DFT results

We ran ωB97X-D3(BJ) on gaseous VCl3(NEt2)⁺ (singlet, cation of: trichloro(diethylamido)vanadium) (remark: the ion is at best metastable) and found that its largest Cl-V-N angle is 109 degrees.
We ran ωB97X-D3(BJ) on gaseous VCl3(NEt2) (name: trichloro(diethylamido)vanadium) and found that its largest Cl-V-N angle is 108 degrees.